Simulation summary

Crystal & Space group & Case & Theory & Remark & Result \\
\hline
ferroelectric orthorhombic HfO$_{2}$ & - & substitutional silicon impurity at the hafnium site neighboring a substitutional nitrogen impurity at the oxygen site (Si$_{\mathrm{Hf}}$–N$_{\mathrm{O}}$), charge +3, at a 3-fold site of O, C1 symmetry, local vibrational mode: the 2nd highest of 2 & r2SCAN & its lab check passed, but had no case like this & vibrational frequency in the harmonic approximation 845 cm⁻¹; harmonic wavenumber for ²⁸Si → ³⁰Si isotopic substitution at the Si atom of the defect 836 cm⁻¹; harmonic vibrational frequency with ¹⁸O substituted for ¹⁶O at an O site 1.69 Å from the defect Si atom 828 cm⁻¹ \\
amorphous SiO2 with 4.1 OH per nm² & - & band of the Si-O stretch of OH bonded to Si (mixed with the antisymmetric Si-O stretch of OH bonded to Si; bend of OH bonded to Si; the higher in wavenumber of 2 such; one mode per cell), 1.5 nm² cell & HSE06-D3(BJ) & such values missed their lab check in r2SCAN+rVV10; one small patch, and a learned potential made the glass & vibrational frequency in the harmonic approximation 1070 cm⁻¹ \\
clean Si0.5Ge0.5(001)-2×1 & - & band of the wag of BH2 bonded to Si (one mode per cell) at the reacting site after the step BH3(g) → BH2* + H* (at the two atoms of one dimer (bare Si and bare Si)), 2.5 nm² cell & rev-vdW-DF2 & the product may have lower forms & vibrational frequency in the harmonic approximation 818 cm⁻¹ \\
surface-hydroxylated α-Al$_{2}$O$_{3}$(0001) with bridge-bonded OH at an areal density of 15.3 nm⁻² & - & gain peak (mostly the antisymmetric deformation of CH3 bonded to C) in the infrared difference spectrum (after less before, reacting groups only, field normal to the surface, 20 cm-1 line width) of the step O-H* + Si(nPr)Cl3 → O-Si(nPr)Cl2* + HCl, cell covering 1.4 square nanometres & r2SCAN+rVV10 & such values missed their lab check in r2SCAN+rVV10; the product may have lower forms & vibrational frequency in the harmonic approximation 1486 cm⁻¹ \\
GaN & - & substitutional oxygen impurity at the nitrogen site neighboring a substitutional boron impurity at the gallium site (O$_{\mathrm{N}}$–B$_{\mathrm{Ga}}$), charge +1, Cs symmetry, local vibrational mode: the 2nd highest of 10 & r2SCAN & - & vibrational frequency in the harmonic approximation 909 cm⁻¹; mode wavenumber in the harmonic approximation (defect B as B-10 rather than B-11) 939 cm⁻¹ \\
hydroxylated m-ZrO$_{2}$(001) with 7.5 bridging OH/nm² & - & band of the bend of OH bonded to two Zr (the 3rd highest in wavenumber of 4 such; one mode per cell) at the reacting site after the step O-H* + HfCl4 → O-HfCl3* + HCl, cell covering 1.1 square nanometres & r2SCAN+rVV10 & such values missed their lab check in r2SCAN+rVV10; the product may have lower forms & vibrational frequency in the harmonic approximation 670 cm⁻¹ \\
bixbyite O$_{3}$Y$_{2}$ & - & substitutional silicon impurity at the yttrium site neighboring a substitutional nitrogen impurity at the oxygen site (Si$_{\mathrm{Y}}$–N$_{\mathrm{O}}$), charge 0, C1 symmetry, local vibrational mode: the 2nd highest of 4, mainly a stretch of O-Si & HSE06 at r2SCAN's lattice & its lab check passed, but had no case like this & vibrational frequency in the harmonic approximation 715 cm⁻¹ \\
pristine Rh(111) & - & gain peak (mostly the C-O stretch of CO bonded to three Rh) in the infrared difference spectrum (after less before, reacting groups only, field normal to the surface, 20 cm-1 line width) of the step CoCp(CO)2 → Co(C5H5)(CO)* + CO*, cell covering 1.0 square nanometres & r2SCAN+rVV10 & such values missed their lab check in r2SCAN+rVV10; the product may have lower forms & vibrational frequency in the harmonic approximation 1744 cm⁻¹ \\
OZn & - & interstitial lithium neighboring a substitutional copper impurity at the zinc site (Li$_{\mathrm{i}}$–Cu$_{\mathrm{Zn}}$), charge 0, Cs symmetry, local vibrational mode: the 3rd highest of 7 & r2SCAN & its lab check passed, but had no case like this & vibrational frequency in the harmonic approximation 629 cm⁻¹; harmonic mode frequency ω (defect Li as ⁶Li instead of ⁷Li) 642 cm⁻¹; harmonic vibrational frequency with ¹⁸O substituted for ¹⁶O at an O site 2.13 Å from the defect Li atom 614 cm⁻¹ \\
CuAu-I ordered As$_{2}$GaIn & - & interstitial hydrogen neighboring a vacant indium site (H$_{\mathrm{i}}$–Va$_{\mathrm{In}}$), In and Ga in alternate (001) planes (the real alloy is mostly random), charge -2, Cs symmetry, local vibrational mode: the 2nd highest of 3, a bend or wag of H across its bond to As & HSE06 at r2SCAN's lattice & - & harmonic frequency calculated in the 64-atom host supercell with one k-point 589 cm⁻¹ \\
zinc-blende GaAs & F-43m & B on Ga's site next to a vacancy of As, charge +1, Cs symmetry, local vibrational mode: the 3rd highest of 3 & HSE06 at r2SCAN's lattice & - & harmonic frequency calculated in the 64-atom host supercell with one k-point 368 cm⁻¹ \\
diamond-cubic Ge & Fd-3m & C on Ge's site next to S on Ge's site, at the measured lattice, charge +1, C3v symmetry, local vibrational mode: the 2nd highest of 2 & r2SCAN & - & vibrational frequency in the harmonic approximation 327 cm⁻¹; harmonic frequency calculated in the 64-atom host supercell with one k-point 327 cm⁻¹; harmonic wavenumber ν̃ with the defect's carbon-12 atom replaced by carbon-13 317 cm⁻¹ \\
β-phase Si$_{3}$N$_{4}$ (0001) surface with areal densities of 6.0 NH$_{2}$/nm² and 6.0 NH/nm² & - & band of the N-H stretch of weakly hydrogen-bonded NH bonded to two Si (one mode per cell) at the reacting site after the step Ru(chd)(CO)3 → Ru(chd)(CO)2* + CO (chd = 1,3-cyclohexadiene), cell covering 1.5 square nanometres & PBEsol & such values missed their lab check in r2SCAN+rVV10; the product may have lower forms & vibrational frequency in the harmonic approximation 3328 cm⁻¹ \\
sphalerite (SZn) & - & interstitial hydrogen neighboring a vacant sulfur site (H$_{\mathrm{i}}$–Va$_{\mathrm{S}}$), charge +1, C2v symmetry, local vibrational mode: the 2nd highest of 3, a bend or wag of H across its bonds to Zn and Zn & r2SCAN & - & vibrational frequency in the harmonic approximation 795 cm⁻¹; harmonic frequency calculated in the 64-atom host supercell with one k-point 795 cm⁻¹; ω$_{harm}$ (defect H → D) 567 cm⁻¹ \\
pristine Ru(0001) & - & band of the C-H stretch of CH3 bonded to N (the higher in wavenumber of 2 such; 2 modes per cell) at the reacting site before the step SiMe3* → SiMe2* + Me* (earlier: SiMe3(NMe2) dissociates at its bond to NMe2), cell covering 1.0 square nanometres & rev-vdW-DF2 & such values missed their lab check in r2SCAN+rVV10 & intensity-weighted mean harmonic frequency 2888 cm⁻¹ \\
2H-MoS$_{2}$ & P6$_{3}$/mmc & substitutional carbon impurity at the sulfur site neighboring a substitutional carbon impurity at the sulfur site (C$_{\mathrm{S}}$–C$_{\mathrm{S}}$), 2H polytype, at the measured lattice, charge -1, D3h symmetry, local vibrational mode: the 4th highest of 5, shared by the defect's C and C & r2SCAN & may lie within the host's longitudinal optical band & vibrational frequency in the harmonic approximation 495 cm⁻¹; harmonic frequency with both ¹²C atoms of the defect replaced by ¹³C 485 cm⁻¹ \\
rutile SnO2 & P42/mnm & N on O's site next to N on O's site, charge -1, Cs but nearly C2h symmetry, local vibrational mode: the highest of 2, mainly a stretch of Sn-N & PBEsol at r2SCAN's lattice & its lab check passed, but had no case like this & vibrational frequency in the harmonic approximation 788 cm⁻¹ \\
bare AlN(10-10) surface & - & band of the antisymmetric deformation of CH3 bonded to N (mixed with the umbrella of CH3 bonded to N; 17 modes per cell) at the reacting site after the step Hf(NMe2)4 → Hf(NMe2)3* + NMe2*, cell covering 0.9 square nanometres & PBEsol & the product may have lower forms & intensity-weighted mean harmonic frequency 1411 cm⁻¹ \\
bare bixbyite In2O3(111) & - & band of the Hf-Cl stretch of Cl bonded to Hf (mixed with the In-O stretch of O bonded to Hf and two In; the higher in wavenumber of 2 such; one mode per cell) at the reacting site after the step HfCl4 → HfCl3* + Cl*, 1.8 nm² cell & rev-vdW-DF2 & such values missed their lab check in r2SCAN+rVV10; the product may have lower forms & vibrational frequency in the harmonic approximation 374 cm⁻¹ \\
pristine Ir(111) & - & band of the antisymmetric N-C stretch of CH3 bonded to N (mixed with the rock of CH3 bonded to N; the lower in wavenumber of 2 such; one mode per cell) at the reacting site before the step NMe2* + H* → HNMe2 (earlier: HNMe2 dissociates at a bond to H), cell covering 1.0 square nanometres & rev-vdW-DF2 & such values missed their lab check in r2SCAN+rVV10 & vibrational frequency in the harmonic approximation 982 cm⁻¹ \\
OH-terminated amorphous InGaZnO$_{4}$ (6.9 OH nm⁻²) & - & band of the Mo-Cl stretch of Cl bonded to Mo (mixed with the In-O stretch of OH bonded to Ga and In; one mode per cell) at the reacting site before the step O-MoO2Cl* + H2O → O-MoO2(OH)* + HCl (earlier: MoO2Cl2 binds at O-H and loses Cl as HCl), cell covering 1.2 square nanometres & rev-vdW-DF2 & such values missed their lab check in r2SCAN+rVV10; one small patch, and a learned potential made the glass; less sure, as it couples to atoms that were held & vibrational frequency in the harmonic approximation 385 cm⁻¹ \\
CaF2 & Fm-3m & La on Ca's site next to interstitial H, charge 0, C4v symmetry, local vibrational mode: the highest of 2, mainly a stretch of La-H & r2SCAN & - & vibrational frequency in the harmonic approximation 1102 cm⁻¹; ω$_{harm}$ (defect H → D) 790 cm⁻¹ \\
Si(100)-(2×1), with one OH and one H on each dimer, and every OH on the same side of the row & - & band of the rock of CH3 bonded to C (mixed with the rock of CH3 bonded to N; the highest in wavenumber of 3 such; 2 modes per cell) at the reacting site after the step O-H* + Hf(NEtMe)4 → O-Hf(NEtMe)3* + HNEtMe, 1.2 nm² cell & rev-vdW-DF2 & the product may have lower forms & intensity-weighted mean harmonic frequency 1068 cm⁻¹ \\
HfO$_{4}$Zr & Pc & substitutional yttrium impurity at the zirconium site neighboring a substitutional nitrogen impurity at the oxygen site (Y$_{\mathrm{Zr}}$–N$_{\mathrm{O}}$), polar orthorhombic phase, Hf and Zr in alternate (001) planes, charge +3, at a 3-fold site of O, C1 symmetry, local vibrational mode: the 2nd highest of 2, mainly a stretch of O-N & HSE06 at r2SCAN's lattice & its lab check passed, but had no case like this & vibrational frequency in the harmonic approximation 1083 cm⁻¹ \\